DFT results

Crystal, Case, Method, Remark, "Reaction entropy ΔS_r (298 K, 1 bar) [J/(mol K)]", ZPE contribution to the enthalpy of reaction [kJ/mol]
gas-phase reaction CoCp(CO) + Si(NH2)(OSiH3)3 → CoH(NHSi(OSiH3)3)Cp(CO), second reactant: a molecular model of an amino group on oxide; surface modeled: silicon oxynitride, ωB97X-D3(BJ), -, -232.4, 3.4
"Al(CH3)3 + CH3 → Al(CH2)(CH3)2 + CH4 (abstraction, gas phase)", -, ωB97X-D3(BJ), -, -0.6, 7.4
gas-phase protolysis Cu(Me-amd) + HCOOH → Cu(HCOO) + HMe-amd, "HMe-amd: N,N'-dimethylacetamidine, Me-amd: N,N'-dimethylacetamidinate", ωB97X-D3(BJ), -, 2.9, 2.2
gas-phase abstraction Ir(acac)(cod) + OH → Ir(cyclo[CH2CH2CHCHCH2CHCHCH])(acac) + H2O, "acac: acetylacetonate, cod: 1,5-cyclooctadiene", ωB97X-D3(BJ), -, 21.0, -3.9
the gas-phase ligand exchange Cu(Me-amd) + SiH3N(CH3)2 → Cu(N(CH3)2) + SiH3N(C(CH3)(NCH3))(CH3), "Me-amd: N,N'-dimethylacetamidinate", ωB97X-D3(BJ), -, -7.8, 1.2
gas-phase oxidative addition Pt(acac)2 + HCl → PtH(acac)2Cl, acac: acetylacetonate, ωB97X-D3(BJ), "a species has a lower, rearranged form", -133.9, 10.8
gas-phase ligand-exchange reaction InCl3 + Si2H6 → InHCl2 + SiH3SiH2Cl, -, ωB97X-D3(BJ), -, 23.5, -1.4
protolytic ligand substitution of TiCl4(g) with HN(CH3)2(g) that produces Ti(N(CH3)2)Cl3(g) and releases HCl(g), -, ωB97X-D3(BJ), -, -3.0, -13.3
the gas-phase protolysis Ni(tmeda)Cl2 + N2H4 → Ni(NH2NH)(tmeda)Cl + HCl, tmeda: tetramethylethylenediamine, ωB97X-D3(BJ), a ground state's spin is unsure, -20.3, -15.7
vapor-phase SiH2 insertion into a bond of SiH2Cl2 producing SiH3SiHCl2, -, ωB97X-D3(BJ), -, -142.2, 13.5
addition channel of the gas-phase WOF4 + CH3OH reaction leading to W(CH3O)(OH)F4, -, ωB97X-D3(BJ), -, -146.9, 4.2
"ZnCl2 + SiCl3 → ZnCl + SiCl4 (abstraction, gas phase)", -, ωB97X-D3(BJ), -, -18.4, 1.9